Compound, Space group, System, Functional, Result
CO2, P42/mnm, -, SevenNet-l3i5 (machine-learned potential), total energy with respect to the P6422 structure 535.7 meV per atom
gallium aluminum nitride Ga3AlN4, Cm, "+3% biaxial strain in the (100) plane, other dimensions held", GFN1-xTB (tight binding), energy difference ΔE with respect to the unstrained lattice 15.93 meV per atom; ⟨σ_∥⟩ (tension positive) 6.194 GPa